Calculated properties

Sr2ScMoO6 (space group P21/c) was studied in r²SCAN+U shifted to the HSE06 gap, where its refractive index n (λ → ∞) equals 2.28, its high-frequency dielectric constant ε_∞ equals 5.22, its n(589 nm) equals 1.58, its static electronic birefringence equals 0.061, its Δn at 589 nm equals 0.509 and its absorption threshold for vertical transitions at α = 1 μm⁻¹ equals 1.76 eV. orthorhombic GaKSnTe3 (space group Cmcm) was studied in r²SCAN+rVV10, where its Fermi-level DOS including spin-orbit effects equals 0.06 per eV per atom. Within r2SCAN, tetragonal CrRuTi2 (space group P4/mmm) is found to have a mean imaginary part of the interband dielectric function from 800 to 2500 nm of 18. Within r²SCAN+U, olivine Co2O4Si is found to have a band gap pressure coefficient of -22.2 meV/GPa, a calculated volume deformation potential of the band gap a_V of 3.24 eV, a calculated slope of the minimum direct gap vs. ln(V/V_0) of 3.30 eV, a d ln M/d ln V of 0.06 and an inverse volume compressibility of 146 GPa. Experiment gives it a bulk modulus of 148.2 GPa (olivine, single crystal, 298 K, adiabatic, Hill average of single-crystal constants, resonance). monoclinic Ga2NiY8 (space group C2/m) was studied in r2SCAN, where its elastic modulus c44 equals 41.1 GPa, its elastic modulus c55 equals 15.7 GPa, its elastic modulus c66 equals 41.1 GPa, its elastic modulus c15 equals 4.1 GPa, its elastic modulus c25 equals 0.1 GPa and its elastic modulus c35 equals -10.8 GPa. trigonal In2Sn2Sr (space group P-3m1) was studied in r2SCAN, where its average volume per atom equals 32 A^3/atom. Sc3IrGaAl2Ge2 (space group Amm2) was studied in r2SCAN, where its absolute value of the nuclear quadrupole coupling constant of aluminum equals 10.8 MHz, its highest zero-field quadrupole resonance frequency of the Al nuclei equals 3.06 MHz, its EFG V_zz (Ge) equals -6.25 ×10²¹ V/m², its (V_xx − V_yy)/V_zz at the Ge site equals 0.62, its absolute value of the nuclear quadrupole coupling constant of germanium equals 29.6 MHz and its highest zero-field quadrupole resonance frequency of the Ge nuclei equals 4.78 MHz. monoclinic IrLi3O4 (space group C2/m) was studied in r2SCAN, where its b-axis hole effective mass equals 8.1 m0, its hole effective mass at 2 degrees from the crystallographic c direction equals 9.5 m0 and its m_h at 2° to the (100) plane normal equals 34 m0. Within r2SCAN, Cu2FeOCl2 (space group Cmc21) is found to have an average spin moment m_s per Fe site including the moments it induces of 3.9 Bohr magnetons. tetragonal Au3Bi4PdSr2 (space group P-4m2) was studied in r²SCAN+rVV10, where its ρ equals 10.5 g cm⁻³. monoclinic B4Ba5F2O12Zn2 (space group C2/c) was studied in r2SCAN, where its calculated minimum vertical gap between the valence and conduction bands equals 4.38 eV. Within r2SCAN, monoclinic Al2ZnZr2 (space group C2/m) (remark: metallic, and in good metals electrons carry most of the heat) is found to have a B/G of 1.80, a speed of longitudinal sound waves of 6.04 km/s, a v_t of 3.41 km/s, a mean acoustic wave velocity of 3.79 km/s, a Debye temperature T_D of 427 K and a lower limit of lattice thermal conductivity of 1.0 W/m-K.